Simulation summary

Task: estimate the r²SCAN result for an O atom (bonded to 1 Ga and 2 Zn; 2.56 Å from the defect) at an O vacancy (charge +2; the missing O was bonded to 1 Ga and 2 Zn; nearest metals Zn at 2.2 Å, Ga at 2.3 Å, Zn at 2.5 Å, Zn at 3.1 Å and Ga at 3.7 Å) in amorphous InGaZnO4 of low density (5.53 g/cm³) (remark: not checked against measurements; a learned potential made the glass; without the cell's charged background, about 0.2 eV higher per unit of positive charge; with the core hole its sign may differ).
Answer: initial-state ΔBE(O 1s) vs. the O mean in the defect-free film -0.33 eV and initial-state O 1s core-level binding energy shift relative to the same atom in the defect-free structure 0.27 eV